DFT results

Task: estimate the rev-vdW-DF2 result for the reaction cyclo[CH2CH2CH2CH2CH2CH]* → cyclo[CH2CH2CH2CH2CHCH]* + H* on Rh(100).
Answer: C-H distance in the transition state (breaking bond) 1.51 Å, magnitude of the transition state's imaginary frequency (rigid slab) 775 cm-1, net Bader charge on the adsorbate in the transition state -0.02 e and zero-point correction to the forward barrier -0.12 eV

Task: estimate the rev-vdW-DF2 result for the elementary step CH3CH2CH2CH3* → CH3CH2CH2CH2* + H* on the Al/Cu-terminated θ-CuAl2(101) surface.
Answer: C-H distance in the transition state (breaking bond) 1.64 Å, magnitude of the transition state's imaginary frequency (rigid slab) 918 cm-1, net Bader charge on the adsorbate in the transition state -0.57 e and zero-point correction to the forward barrier -0.17 eV

Q: What does rev-vdW-DF2 give for the reaction Cu(Cp)* → Cu(cyclo[CCHCHCHCH])* + H* on Cu(111)?
A: The C-H distance in the transition state (breaking bond) is 1.77 Å, the magnitude of the transition state's imaginary frequency (rigid slab) is 1072 cm-1, the net Bader charge on the adsorbate in the transition state is -0.38 e and the zero-point correction to the forward barrier is -0.23 eV.

Task: estimate the rev-vdW-DF2 result for HCN* → CN* + H* on the Al-terminated Ni2Al3(10-11) surface.
Answer: C-H distance in the transition state (breaking bond) 1.79 Å, magnitude of the transition state's imaginary frequency (rigid slab) 751 cm-1, net Bader charge on the adsorbate in the transition state -2.74 e and zero-point correction to the forward barrier -0.16 eV

Q: What does rev-vdW-DF2 give for H transfer from adsorbed CH3 to the Mo/Si-terminated tetragonal MoSi2(110) surface to give CH2* and H*?
A: The C-H distance in the transition state (breaking bond) is 1.72 Å, the magnitude of the transition state's imaginary frequency (rigid slab) is 789 cm-1, the net Bader charge on the adsorbate in the transition state is -1.00 e and the zero-point correction to the forward barrier is -0.12 eV.

Task: estimate the rev-vdW-DF2 result for the elementary step CH3CH2NHCH3* → CH3CHNHCH3* + H* at the Co/Si-terminated (110) surface of CoSi2.
Answer: C-H distance in the transition state (breaking bond) 1.50 Å, magnitude of the transition state's imaginary frequency (rigid slab) 821 cm-1, net Bader charge on the adsorbate in the transition state -0.22 e and zero-point correction to the forward barrier -0.17 eV

Task: estimate the rev-vdW-DF2 result for the reaction CH2CCHCO* → CHCCHCO* + H* on Al/Ru-terminated RuAl(110).
Answer: C-H distance in the transition state (breaking bond) 1.47 Å, magnitude of the transition state's imaginary frequency (rigid slab) 754 cm-1, net Bader charge on the adsorbate in the transition state -1.79 e and zero-point correction to the forward barrier -0.10 eV

Task: estimate the rev-vdW-DF2 result for the reaction CH2OH* → CHOH* + H* on Si/Ti-terminated C54-TiSi2(131) (axes a < b < c).
Answer: C-H distance in the transition state (breaking bond) 1.68 Å, magnitude of the transition state's imaginary frequency (rigid slab) 1037 cm-1, net Bader charge on the adsorbate in the transition state -1.19 e and zero-point correction to the forward barrier -0.18 eV

Q: What does rev-vdW-DF2 give for the loss of one H atom from adsorbed HCOOH to the Mo(110) surface, leaving COOH* and H*, at an iodine precoverage of 5.3 atoms per nm² (slab cell with a surface area of 1.12 nm²) (remark: the barrier may be too high, as the path starts above the reactants' lowest state; the layer rearranges into a higher form than its reference, and a lower one may exist)?
A: The C-H distance in the transition state (breaking bond) is 1.42 Å, the magnitude of the transition state's imaginary frequency (rigid slab) is 435 cm-1, the net Bader charge on the adsorbate in the transition state is -0.92 e and the zero-point correction to the forward barrier is -0.13 eV.

Q: What does rev-vdW-DF2 give for the reaction Ru(C6H6)(chd)* → Ru(cyclo[CH2CHCHCHCHCH])(C6H6)* + H* on Ru(10-11) (chd: 1,3-cyclohexadiene)?
A: The C-H distance in the transition state (breaking bond) is 1.44 Å, the magnitude of the transition state's imaginary frequency (rigid slab) is 732 cm-1, the net Bader charge on the adsorbate in the transition state is -0.06 e and the zero-point correction to the forward barrier is -0.20 eV.

Task: estimate the rev-vdW-DF2 result for the reaction CH3CH2CH2* → CH3CHCH2* + H* on Al/Cu-terminated η2-CuAl(001) (axes b < c < a).
Answer: C-H distance in the transition state (breaking bond) 2.02 Å, magnitude of the transition state's imaginary frequency (rigid slab) 193 cm-1, net Bader charge on the adsorbate in the transition state -0.81 e and zero-point correction to the forward barrier -0.14 eV

Task: estimate the rev-vdW-DF2 result for the reaction CoCp(CO)2* → Co(cyclo[CCHCHCHCH])(CO)2* + H* on Co/Si-terminated CoSi(100) precovered with 1.9 (Cp) per nm² (1.56 nm² cell).
Answer: C-H distance in the transition state (breaking bond) 1.49 Å, magnitude of the transition state's imaginary frequency (rigid slab) 545 cm-1, net Bader charge on the adsorbate in the transition state -0.63 e and zero-point correction to the forward barrier -0.15 eV

Task: estimate the rev-vdW-DF2 result for CH3CCHC(CH2)O* → CH2CCHC(CH2)O* + H* on the Al-terminated NiAl(100) surface.
Answer: C-H distance in the transition state (breaking bond) 1.49 Å, magnitude of the transition state's imaginary frequency (rigid slab) 1034 cm-1, net Bader charge on the adsorbate in the transition state -2.77 e and zero-point correction to the forward barrier -0.15 eV

Q: What does rev-vdW-DF2 give for (CH3)3CNH2(ads) → CH3C(CH2)(CH3)NH2(ads) + H(ads) on Ir(111) at a CO precoverage of 7.8 nm⁻² (slab cell with a surface area of 1.03 nm²) (remark: the layer rearranges into a higher form than its reference, and a lower one may exist)?
A: The C-H distance in the transition state (breaking bond) is 1.60 Å, the magnitude of the transition state's imaginary frequency (rigid slab) is 834 cm-1, the net Bader charge on the adsorbate in the transition state is 0.28 e and the zero-point correction to the forward barrier is -0.13 eV.

Q: What does rev-vdW-DF2 give for the reaction (Cp)* → cyclo[CCHCHCHCH]* + H* on Si-terminated PtSi(011) (axes b < a < c) precovered with 15.8 Si per nm² (slab cell with a surface area of 1.58 nm²) (remark: the surface itself rearranges; the search may have missed a lower arrangement of the layer)?
A: The C-H distance in the transition state (breaking bond) is 1.69 Å, the magnitude of the transition state's imaginary frequency (rigid slab) is 744 cm-1, the net Bader charge on the adsorbate in the transition state is -1.24 e and the zero-point correction to the forward barrier is -0.21 eV.

Q: What does rev-vdW-DF2 give for the reaction Ti(CH3)Cl3* → Ti(CH2)Cl3* + H* on Al-terminated γ-TiAl(110) precovered with 19.0 Ti per nm² (slab cell with a surface area of 1.37 nm²) (remark: the surface itself rearranges; the layer rearranges into a lower form than its reference)?
A: The C-H distance in the transition state (breaking bond) is 1.53 Å, the magnitude of the transition state's imaginary frequency (rigid slab) is 1052 cm-1 and the zero-point correction to the forward barrier is -0.15 eV.

Q: What does rev-vdW-DF2 give for the reaction Sc(Me-amd)3* → Sc(CH3NC(CH3)NCH2)(Me-amd)2* + H* on Al/Sc-terminated Al3Sc(111) precovered with 3.4 C2H5 per nm² (2.03 nm² cell, Me-amd: N,N'-dimethylacetamidinate)?
A: The C-H distance in the transition state (breaking bond) is 1.65 Å, the magnitude of the transition state's imaginary frequency (rigid slab) is 937 cm-1, the net Bader charge on the adsorbate in the transition state is -1.30 e and the zero-point correction to the forward barrier is -0.21 eV.